According to HSE06, a complex of one oxygen vacancy and 2 hydrogen atoms near the interface of orthorhombic-phase HfO2(100) on amorphous SiO2 (at a depth of 0.7 Å in orthorhombic HfO2, measured from interface 1) (remark: one site in one model; a metastable level; the passivant doesn't stay bonded at the defect; its depth differs with its charge; this method missed its lab check) has a Fermi energy, from the orthorhombic HfO2 VBM, at which charge states +4 and +3 are equally stable of 3.60 eV and a Fermi energy, from the orthorhombic HfO2 VBM, at which charge states +3 and +2 are equally stable of 1.40 eV.